M′-TaSmO4 by DFT-r2SCAN → highest polar longitudinal frequency 829 cm-1
Ba2CaO3 in P-3m1 by DFT-r2SCAN → highest polar longitudinal frequency 464 cm-1
Ge(SeO3)2 in Pa-3 by DFT-r2SCAN → highest polar longitudinal frequency 857 cm-1
orthorhombic SrH2 by DFT-r2SCAN → highest polar longitudinal frequency 1118 cm-1
orthorhombic CoLa2O4 in Cmce, no. 64 by r²SCAN+U and HSE06 → highest polar longitudinal frequency 673 cm-1
Ca3Si8P14 in P21/c, no. 14 by DFT-r2SCAN → highest polar longitudinal frequency 525 cm-1
ScBiS3 in R3c, no. 161 by DFT-r2SCAN → highest polar longitudinal frequency 354 cm-1
MgSr2Ge2O7 in P-421m, no. 113 by DFT-r2SCAN → highest polar longitudinal frequency 869 cm-1
spinel MgY2S4 by DFT-r2SCAN → highest polar longitudinal frequency 370 cm-1
Mg2HfSnO6 in R3 by DFT-r2SCAN → highest polar longitudinal frequency 741 cm-1
TiZrO4 in P2/c, no. 13 by DFT-r2SCAN → highest polar longitudinal frequency 829 cm-1
MnPO3F·2H2O in P-1, no. 2 by r²SCAN+U+rVV10 and HSE06 → highest polar longitudinal frequency 3672 cm-1
CrMgF6 in R-3, no. 148 by PBEsol+U → highest polar longitudinal frequency 711 cm-1
Hf2N2S in Immm, no. 71 by DFT-r2SCAN → highest polar longitudinal frequency 725 cm-1
AlMg2AgSe4 in I-42m, no. 121 by r²SCAN and r²SCAN+rVV10 → highest polar longitudinal frequency 386 cm-1
La2Se3O12 in R-3c, no. 167 by DFT-r2SCAN → highest polar longitudinal frequency 976 cm-1
R-Nb2O5 by DFT-r2SCAN → highest polar longitudinal frequency 988 cm-1
NiMnCr2O6 in R3 by r²SCAN+U and HSE06 → highest polar longitudinal frequency 703 cm-1
Cs3SbO3 in P213, no. 198 by r²SCAN and r²SCAN+rVV10 → highest polar longitudinal frequency 672 cm-1
FeZrF6 in P-1 by r²SCAN+U and HSE06 → highest polar longitudinal frequency 644 cm-1
Bi2ErO4Br in P4/mmm, no. 123 by DFT-r2SCAN → highest polar longitudinal frequency 546 cm-1
CaTi4(PO4)6 in R-3 by DFT-r2SCAN → highest polar longitudinal frequency 1239 cm-1
ZnSnAsP in I212121 by DFT-r2SCAN → highest polar longitudinal frequency 335 cm-1
Ba3RhC3N3 in P63/m, no. 176 by DFT-r2SCAN → highest polar longitudinal frequency 1768 cm-1